| Crystal | Symmetry | Theory | Remark | Average electron effective mass [m_e] |
|---|---|---|---|---|
| Hg2Pb2Te3Se | Fmm2, no. 42 | MGGAC | doubtful | 0.25 |
| Cd6ZnTe7 | R3m, no. 160 | AM05 | - | 0.06 |
| CdAl4P4S | R3m, no. 160 | DFT (r2SCAN) | - | 0.35 |
| CdMg2Zn2STe4 | Cm, no. 8 | AM05 | - | 0.13 |